Computed values

Calculations on Ge2ZrTiO6 in Fm-3m with MACE-MPA-0 (machine-learned potential) yield a volume of 13 Å³ per atom.